{"formula": "Pd3Ni3Ag2AuSn6", "sg": "R3", "case": "+2% equibiaxial strain in (10-10)", "xc": "PET-OMAD-S (machine-learned potential)", "cell volume per atom [Å³/atom]": 18.0}